Simulation summary

Q: What does r²SCAN+rVV10 give for the band of the symmetric Mo-O stretch of OH bonded to three Mo (one mode per cell) at the reacting site before the step OH* → O* + H* (earlier: OH is adsorbed alone) on clean Mo(110) (1.1 nm² supercell) (remark: not checked against measurements)?
A: The IIR per cell (E ⊥ surface) is 0.3 km/mol.

Q: What does RPBE at r²SCAN's lattice give for Zr on Y's site next to interstitial H in cubic Y2O3 (Ia-3) (charge -1, C1 symmetry, local vibrational mode: the 3rd highest of 3)?
A: The harmonic wavenumber ν̃ is 940 cm^-1.